Simulation summary

formula  symmetry  case  theory  remark  result
an O vacancy near the interface of orthorhombic HfO2(100) on amorphous Al2O3  -  1.3 Å into the amorphous Al2O3 from interface 1, at a site bonded to 3 Al  HSE06  one site in one model  net spin moment, q = +2 0.00 μB; closest Al–Al distance across the vacancy at charge +2 4.82 Å
2H-AlN  -  (Sc_Al–H_i) defect complex, μ_tot(q = +1) = 0 μB, μ_tot(q = 0) = 1 μB, q = +1 in a metastable atomic configuration  HISS  one charge is never the lowest (negative U); one vibration describes it poorly; such values missed their lab check  Huang–Rhys factor in charge state +1, starting from the geometry of charge state 0 20; effective phonon energy at charge +1, +1/0 configuration coordinate 217 meV; Huang–Rhys factor in charge state 0, starting from the geometry of charge state +1 27; effective phonon energy at charge 0, +1/0 configuration coordinate 51 meV; PL FWHM (0 K, electron capture, initial charge +1) 0.44 eV
fluorine-passivated α-Al2O3(0001) with 15.3 fluorine atoms per nm²  -  ligand transfer F* + SiCl4 → Cl* + SiFCl3, which hands Cl to a top Al atom (originally bonded to 3 O and 3 F; already with 2 Cl in place of as many F), 1.37 nm² surface cell  r2SCAN+rVV10  -  chlorine-aluminum distance in the transition-state geometry, for the bond that forms 2.20 Å; silicon-fluorine distance in the transition-state geometry, for the bond that forms 1.94 Å; interatomic Si-Cl distance in the activated complex (bond cleaved by the reaction) 2.44 Å; ν_imag of the transition state (lower bound) 99 cm^-1
hydroxylated (111) surface of MgO with a bridging OH coverage of 13.1 nm⁻²  -  Br atom (no bond to the surface; accepting 3 H bonds from O) of reacted HBr (split into Br (with no bond to the surface) and H (on O)), θ = 1.09 nm⁻²  PBEsol ΔSCF on r2SCAN+rVV10 geometries  not checked against measurements; other products may be lower  Br 3d5/2 core-electron binding energy shift (ΔCEBE) relative to Br bound to H in an isolated HBr molecule -6.46 eV
OsAl  Pm-3m  He diffusing interstitially  PBEsol + harmonic transition-state theory on rescaled r2SCAN geometries and vibrations  not checked against measurements; most of the impurity would be trapped at vacancies, so a measured diffusivity would be lower  log10 of the diffusion coefficient in m²/s at 100 °C -13.7; log10 of the diffusion coefficient in m²/s at 400 °C -10.4; log10 of the diffusion coefficient in m²/s at 800 °C -8.9; activation energy for diffusion from the Arrhenius slope at 400 °C 0.55 eV; log10 of the diffusion pre-exponential factor D0 (m²/s) at 400 °C -6.3
substrate-free Hf0.5Zr0.5O2 film 8 cation layers thick, cut parallel to the (112) plane of the tetragonal P42/nmc crystal  -  indexed with a = 3.6 Å, b = 3.6 Å, c = 5.2 Å, Hf and Zr on alternating planes, each surface with 1 × (2 F in place of one O) per 37 Å²  one-shot HSE06 on r2SCAN+rVV10 orbitals and geometries  this method missed its lab check; it may have no barrier to the lower form; only metastable; the k-mesh can miss a band edge  bulk-referenced IP of the surface with the higher vacuum energy 9.80 eV; ionisation energy from the bulk band edge (face with the lower vacuum level) 9.59 eV
Si(111) slab with every first-layer Si terminated by a single OH  -  Cl atom (in Cl3Zr; bonded to Zr; one of 3 alike) of reacted ZrCl4 (split into Cl3Zr (on O) and Cl (with no bond to the surface)), θ = 0.87 nm⁻²  HSE06 ΔSCF on r2SCAN+rVV10 geometries  not checked against measurements; an idealized termination; other products may be lower  Cl 2p3/2 core-electron binding energy shift (ΔCEBE) relative to Cl bound to Zr in an isolated ZrCl4 molecule -2.87 eV
solid B3N3Cl6 (SMILES ClB1N(Cl)B(Cl)N(Cl)B(Cl)N1Cl)  -  molecular crystal, space group R3, 1 formula unit per primitive cell  r2SCAN+rVV10//rev-vdW-DF2  the same calculation in rev-vdW-DF2 missed its lab check on differences between like compounds  vibrationless sublimation energy Δ_subE at 0 K 110.4 kJ/mol; enthalpy change on sublimation at 298 K 105.7 kJ/mol
first transition state in the aqueous cleavage of the Si-O bond of Si(OH)3-OB(OH)2 (a cluster model of borosilicate glass) by F⁻ with NH4⁺  -  3 further explicit waters, etchant at 1 mol/L, its parts already together, associative path; at this point: Si-F forms  B3LYP-D4/C-PCM  -  silicon–oxygen separation along the bond to the leaving group 1.633 Å; magnitude of the imaginary vibrational frequency 202 cm^-1; silicon–fluorine separation along the forming bond 2.272 Å; ∠(incoming group···central atom–leaving group) 87 deg
amorphous InGaZnO4 of low density (4.75 g/cm³)  -  O atom (bonded to 2 In, 1 Ga and 1 Zn; 3.62 Å from the defect) at an O vacancy (charge +2; the missing O was bonded to 3 In and 1 Ga; nearest metals In at 2.0 Å, In at 2.2 Å, Ga at 2.4 Å, In at 2.8 Å and Zn at 3.6 Å)  r2SCAN  not checked against measurements; a learned potential made the glass; includes a lasting rearrangement of the glass; without the cell's charged background, about 0.2 eV higher per unit of positive charge; with the core hole its sign may differ  O 1s binding energy shift without final-state effects, relative to the O average in the defect-free film 0.80 eV; defect-induced initial-state shift in the O 1s binding energy of the same atom 0.27 eV
cubic rocksalt (B1) ZnO doped with lanthanum on 4.17% of the cation sites, charge-balanced by vacancies on 2.08% of the cation sites  -  stress-free, Zn45La2O48 SQS supercell, one configuration  r2SCAN+rVV10  -  effective coordination number of lanthanum 5.8; mean bond length at La sites 2.359 Å; effective coordination number of zinc 5.7; mean bond length at Zn sites 2.121 Å; effective coordination number of oxygen 5.5; mean bond length at O sites 2.126 Å
rutile GeO2  -  Tc_Ge center, charge +1, spin 1, about C2h symmetry, nucleus: O with 2 Ge at 1.88 to 1.92 Å and 1 Tc at 1.94 Å, 1.94 Å from the atom with the most spin, mean of 2 alike  DD-PBE0 on HSE06 geometries  the ground state is unsure  isotropic hyperfine parameter a for ¹⁷O -2.13 MHz; anisotropic ¹⁷O hyperfine coupling constant b (A∥ = a + 2b) -5.62 MHz; eQV_zz/h at the ¹⁷O nucleus 6.22 MHz; net spin within the atom's Voronoi cell 0.098 electrons
hydroxylated monoclinic HfO2(-111), with 2.3 terminal OH and 2.3 bridging OH per nm²  -  reaction O-H* + ZnMe2 → O-ZnMe* + CH4 (first ligand exchange), 1.31 nm² cell  rev-vdW-DF2//r2SCAN+rVV10  r2SCAN+rVV10 missed its lab check on barriers; the reference surface relaxed to a lower form  activation energy from the adsorbed state 0.85 eV; TS energy relative to isolated reactants -0.05 eV; reverse activation energy relative to the adsorbed products 1.32 eV; overall barrier Eb (biggest climb from any state to a downstream state, up to and including desorption) 0.85 eV
AcBbA BcCaB to AcBbA CaAbC sliding transition in a bilayer of α-In2Se3-type In2S3 with the fourfold sides facing  -  stacking notation starts at the bottom, capitals mark anions  rev-vdW-DF2  not checked against measurements; a layer's own planes slip at some shifts, so it may keep its form only by symmetry; this method probably binds layers somewhat too strongly  interlayer binding energy Eb 15.68 meV/Å²
3C-GaP  -  P_Ga center, charge 0, C3v symmetry, local vibrational mode: the highest of 3, 2-fold degenerate  HSE06 at r2SCAN's lattice  -  harmonic frequency calculated in the 64-atom host supercell with one k-point 473 cm^-1
reaction Al(acac)I* → AlI* + acac* on Al-terminated NiAl(100)  -  acac: acetylacetonate  harmonic transition-state theory on optB88-vdW//rev-vdW-DF2  the same calculation in rev-vdW-DF2 missed its lab check on barriers  log10(kf/s⁻¹) at 200 °C 3.2; log10(kf/s⁻¹) at 300 °C 5.1; log10(kf/s⁻¹) at 400 °C 6.4; log10 of the reverse rate constant in s⁻¹ at 300 °C, per site at unit coverages 5.2